Computed values

Calculations on AlAgSiSe4 [I-4, No. 82] with r2SCAN+rVV10 yield a mean Bader charge (Ag) of 0.34 e, a mean Bader charge (Al) of 2.21 e, a mean Bader charge (Si) of 2.20 e and a mean Bader charge (Se) of -1.19 e.

With r2SCAN, we obtain for Zr2GaN [R3m] an interband ε2 (3 eV) of 14 and an interband ε2 (5 eV) of 7.7.

With r2SCAN+rVV10, we obtain for TbCe3Rb4S8 [R-3m, No. 166] a formation energy of -2.14 eV per atom.

Calculations on Rh2RuLaB [P4/mmm, No. 123] with r2SCAN yield an interband ε2 (0.5 eV) of 38, an interband ε2 (0.75 eV) of 30, an interband ε2 (1 eV) of 18, an interband ε2 (1.25 eV) of 17, an interband ε2 (1.5 eV) of 17 and an interband ε2 (2 eV) of 17.

Calculations on In3Mg2Sr [P6_3/mmc, No. 194] with r2SCAN yield a width of hyperbolic range of 0.00 eV and a mean interband ε2 from 800 to 2500 nm of 67.

With r2SCAN, we obtain for ZnPtNiTa [F-43m, No. 216] an interband ε2 (3 eV) of 16 and an interband ε2 (5 eV) of 7.7.

Calculations on Pd3Ca [Pm-3m, No. 221] with r2SCAN yield a reflectance (450 nm) of 44 %, a reflectance (550 nm) of 52 %, a reflectance (633 nm) of 49 % and a reflectance (650 nm) of 52 %.

Calculations on In2Sn3Bi2 [Pnnm] with r2SCAN+rVV10 yield a band centre from the Fermi level (filled shells, Sn 5p) of -3.03 eV, an electrons per atom (filled shells, Bi 6s) of 1.8, a band centre from the Fermi level (filled shells, Bi 6s) of -10.78 eV, an electrons per atom (filled shells, Bi 6p) of 2.9 and a band centre from the Fermi level (filled shells, Bi 6p) of -2.76 eV.

With r2SCAN+rVV10, we obtain for Sn2NpS4 [Cmmm, No. 65] a net magnetic moment of 0.00 μB per atom.

With r2SCAN, we obtain for Ag2Pd2Sr7 [Imm2, No. 44] a formation energy of -0.32 eV per atom.

Calculations on BaSrSbI [R3m] with r2SCAN+rVV10 yield a hole mass (in the ab plane) of 2.8 m_e and a hole mass (along c) of 27 m_e.

With r2SCAN+rVV10, we obtain for PdTa2Se2S4 [C2/m, No. 12] a bulk over shear modulus of 1.83, a longitudinal sound speed of 3.34 km/s, a transverse sound speed of 1.88 km/s, a mean sound speed of 2.09 km/s, a Debye temperature of 228 K and a minimum lattice thermal conductivity of 0.53 W/(m K).